DFT results

| formula | symmetry | case | theory | remark | result |
|---|---|---|---|---|---|
| the reaction Si2H6* → SiH3SiH2* + H* on Si-terminated tetragonal MoSi2(112) | - | - | RPBE//rev-vdW-DF2 | - | energy of the activated complex relative to the reactant in the gas phase 0.68 eV |
| the reaction SiF3CH3* → SiF2CH3* + F* on Ru/Si-terminated CsCl-type RuSi(110) | - | - | r²SCAN+rVV10//rev-vdW-DF2 | the same calculation in rev-vdW-DF2 missed its lab check | ETS − EIS, with the adsorbed reactant as initial state 1.18 eV; energy of the activated complex relative to the reactant in the gas phase 0.83 eV |
| gas-phase dissociative electron attachment e⁻ + 4-MeOC6H4NH2 → C7H7O⁻ (SMILES COc1cc[c]cc1) + NH2 | - | parent molecule: 4-methoxyaniline | PBE0-D3(BJ)//ωB97X-D3(BJ) | not checked against measurements | thermochemical threshold at 0 K 3.48 eV |
| step c-[CH(SiCl)CHCHCHCH](ad) → c-[CH(Si)CHCHCHCH](ad) + Cl(ad) on the Si-terminated (011) facet of MnP-structured RhSi (b < a < c) | - | - | RPBE//rev-vdW-DF2 | not checked against measurements | surface reaction energy ΔE, each adsorbate in its own cell -0.12 eV |
| gaseous RuI(CO)3 | - | name: tricarbonyliodoruthenium | ωB97M-V without VV10//ωB97X-D3(BJ) | - | dipole moment 3.16 D |
| gas-phase conversion of SiH3N(CH3)2 to SiH2ClN(CH3)2 via protonolysis by HCl with release of H2 | - | - | PW6B95-D3(BJ)//ωB97X-D3(BJ) | the same calculation in ωB97M-V missed its lab check on activation energies | enthalpy barrier at 298 K with respect to the free reactants on the singlet potential energy surface 102.6 kJ/mol |
| hydrolysis of the Si–C bond in Si(CH2SiH3)(OH)2-CH2SiH3 (a cluster model of SiC or SiCO) by water in aqueous solution | - | direct mechanism in pure water, no adduct, 3 extra explicit H2O | ωB97M-V/SMD//B3LYP-D4 | this method missed its lab check; the change with temperature is unreliable | free energy of activation ΔG_act (80 °C, max. rise from reactants or any prior minimum) 199.4 kJ/mol; log10 of the Eyring rate constant per bond (s⁻¹) in pure water at 80 °C -16.6; free energy of activation ΔG_act (160 °C, max. rise from reactants or any prior minimum) 214.5 kJ/mol; log10 of the Eyring rate constant per bond (s⁻¹) in pure water at 160 °C -12.9 |
| reaction Rh(Me-amd)(CO)2* → Rh(CH3NC(CH3)NCH2)(CO)2* + H* on Rh(111) | - | Me-amd: N,N'-dimethylacetamidinate | rev-vdW-DF2 | this method missed its lab check | ETS − EIS, with the adsorbed reactant as initial state 0.70 eV; energy of the activated complex relative to the reactant in the gas phase -2.86 eV |
| reaction of H2O2 with GeF3(OSiH3) in water to give GeF3(OOH) and SiH3(OH) | - | undissociated species, c = 1 mol/L, pure H2O as implicit solvent only | PBE0-D3(BJ)/SMD//B3LYP-D4 | checked against only a few measurements | Gibbs free energy of reaction at 25 °C 28.9 kJ/mol |
| an isolated pair of neutral Be and Sr atoms | - | lowest electronic state found, the interaction energy over the bare nuclei's repulsion | scalar-relativistic r²SCAN | not checked against measurements | interatomic screening function at 2.4 Å separation 0.000558; interatomic screening function at 2.6 Å separation 0.000160; interatomic screening function at 2.8 Å separation 4.76e-06; interatomic screening function at 3 Å separation -0.000280 |
| YReB4 (yttrium rhenium boride) | Pbam | r2SCAN-relaxed structure, c < a < b | HSE06 + Boltzmann transport with a constant mean free path | not checked against measurements | orbital contribution to the transverse MR ratio (3-axis avg., B·λ = 100 T·nm) 2.2 %; orbital contribution to the transverse MR ratio (3-axis avg., B·λ = 1000 T·nm) 55 %; longitudinal orbital MR (three-axis average, field × mean free path = 100 T nm) 0.65 %; longitudinal orbital MR (three-axis average, field × mean free path = 1000 T nm) 11 % |
| low-density amorphous SiO2 network | - | one Xe atom, at the bottleneck of one simulation cell, within a ring of 10 Si and 10 O, centered 2.88 Å from the nearest atom of the unperturbed glass, shortest contact Xe···O 3.08 Å | r²SCAN on r²SCAN+rVV10 geometries | not checked against measurements; the glass is a bond-switching model; the top is approximate, as no saddle converged | activation energy for permeation, from the gas phase to the top of the easiest path through the glass 0.53 eV; energy barrier for diffusion along the easiest path through the glass (highest point minus lowest-energy site) 0.64 eV |
| Al<sub>3</sub>YN<sub>4</sub> | Cm | substitutional Mn on the Y site, an ordered alloy, with the pure elements as reservoirs | r²SCAN with HSE06 band edges | not checked against measurements | ΔHf (EF = E_VBM + Eg/2) 1.40 eV; defect charge state q (EF at midgap) 0.00 e |
| reaction Ni(iPr-dad)2(g) + 2 SiH2Cl2(g) → NiSi(s) + SiCl2(g) + 2 CH3CN(g) + 5 C2H2(g) + 2 HCN(g) + 8 H2(g) + 2 HCl(g) | - | iPr-dad: 1,4-diisopropyl-1,4-diazabutadiene | ωB97M-V with measured sublimation enthalpies and rev-vdW-DF2's formation energy of the solid | this method missed its lab check | ΔH(298 K) of reaction 18.54 eV |
| amorphous Al2O3 with 7.2 OH per 100 Å² of surface | - | reaction C6H6O3P* + H* → PhPO3H2 at a full inhibitor layer of phenylphosphonic acid (bound by PhPO3H2 + OH* → PC6H6O3* + H2O; 3.6 per nm²), 1.11 nm² supercell | rev-vdW-DF2//r²SCAN+rVV10 | r2SCAN+rVV10 missed its lab check on layers' densities and losses; one patch of a glass that a learned potential made; other bonds change too; the slab has a lower form | ΔE_rxn (adsorbed products) 1.51 eV; reaction energy to the separated products 3.84 eV; ΔE_des (gaseous product) 2.33 eV |
| *AlHCl2 → *AlCl2 + *H over Ir(111) | - | - | optB88-vdW//rev-vdW-DF2 | the same calculation in rev-vdW-DF2 missed its lab check; a bond is so stretched that an adsorbate may be little more than its pieces | ETS − EIS, with the adsorbed reactant as initial state 0.20 eV |
| monoclinic HfO2 | P21/c | N on O's site next to interstitial H, on the O site with 3 Hf neighbours at a mean 2.08 Å, net spin 1 μB at charge +3 and 0 μB at charge +2, in a metastable form at charge +2 | r²SCAN | one charge is never the lowest (negative U); it has rearranged away from the named sites; the pair isn't bound at some charges | ΔQ (+3/+2) 4.75 amu^½ Å; largest atom displacement on changing charge state, +3/+2 0.45 angstrom |
| gaseous V(OMe)2⁻ | - | triplet, anion of: dimethoxovanadium | B2GP-PLYP-D3(BJ)//ωB97X-D3(BJ) | spin-contaminated | quintet–triplet electronic energy gap (EQ − ET) 0.38 eV |
| amorphous In-Ga oxide (In:Ga = 1:1) | - | In atom (bonded to 4 O; to 5 O without the defect; 2.72 Å from the defect) at an O vacancy (charge +2; the missing O was bonded to 2 In and 1 Ga; nearest metals In at 2.1 Å, In at 2.7 Å, Ga at 3.0 Å, Ga at 3.1 Å and Ga at 3.2 Å) | r²SCAN | such values missed their lab check, which had only other elements; a learned potential made the glass; includes a lasting rearrangement of the glass; the sign means little, as η is near 1 | QCC C_Q for In-115 -244 MHz; quadrupolar asymmetry 0.97 |
| otherwise H-terminated Si(110) | - | band of the umbrella of SiH3 bonded to Si (one mode per cell) at the reacting site after the step Si2H6(g) → Si2H5* + H* (at two bonded surface atoms (bare Ge and bare Ge)), cell area 1.3 nm² | rev-vdW-DF2 | the product may have lower forms | vibrational frequency in the harmonic approximation 837 cm-1 |
| Y-doped wurtzite Al0.83Sc0.17N with Y on 8.33% of cation sites | - | zero stress, single Al36Sc8Y4N48 SQS, homogeneous polarization switching via the nonpolar h-BN-like phase | GGA-PBEsol | not checked against measurements | ferroelectric switching barrier 114.7 meV per formula unit; E_reversed − E_initial (dopants fixed in place) 3.5 meV per formula unit |
| InGaZnO4 (indium gallium zinc oxide) | P2/m | indium self-interstitial (In_i), q = +3 defect on the In lattice site with d(In–O) = 2.17–2.23 Å (×6), Ga/Zn row-ordered model | r²SCAN | such values missed their lab check | initial-state O 1s core-level shift (CLS) in binding energy vs. pristine bulk, mean over 2 atoms 5.6 Å from the defect centre 1.55 eV |
| 1.5×10²¹ cm⁻³ N-doped Si3Ge (P-4m2 host, Ge-site dopant fraction 12.5%) | - | ordered alloy, periodic array of neutral dopants, at the undoped r2SCAN lattice, site symmetry m, no spin-orbit coupling | HSE06 on r²SCAN geometries | not checked against measurements; another form is close in energy, and other methods may prefer it | magnetic moment per dopant atom 1 μB; μ(N) 0.05 μB; magnetic moment on the atoms neighboring N 0.23 μB |
| amorphous Al2O3 on amorphous In3GaZn2O8 | - | Al atom (bonded to 5 O at 1.83 to 1.89 Å; 2.6 Å from the defect's centre; 4.9 Å into the amorphous Al2O3 from the interface) at interstitial H (charge +1; 4.1 Å into the amorphous Al2O3 from the interface) in a stack | PBEsol ΔSCF on HSE06 geometries | atoms' shifts narrowly missed their lab check; one small model of the interface; includes a wider rearrangement of the stack; the frozen core made Al's shifts 12% off in test molecules | Al 2p core-level shift (CLS) referenced to the same atom in the defect-free cell 0.50 eV; Al 2p core-level shift in the initial-state approximation, with respect to the same atom in the absence of the defect 0.50 eV; final-state relaxation contribution to the Al 2p BE shift vs. the same atom with no defect 0.00 eV |